Calculated properties

formula, case, theory, remark, quadrupole coupling C_Q of ¹⁷O [MHz]
amorphous InGaZnO4 (cooled at 3 K/ps), "O atom (bonded to 1 In, 1 Ga and 2 Zn; 3.55 Å from the defect) at interstitial H (charge +1; as a hydroxyl; nearest metals Zn at 2.6 Å, Ga at 2.6 Å, Zn at 2.7 Å, In at 2.8 Å and In at 3.2 Å)", HSE06 on r2SCAN geometries, such values missed their lab check; a learned potential made the glass; includes a lasting rearrangement of the glass, 3.57